DFT results

vdW-DF-C09 predicts that InSnTi6 [No. 25] (remark: doubtful: it includes the strain energy of another functional's geometry) has a ΔEf of -0.23 eV atom⁻¹.

SevenNet-l3i5+D3(BJ) (machine-learned potential) predicts that AsIn2Sb [No. 115] has a ΔEf of -0.09 eV atom⁻¹.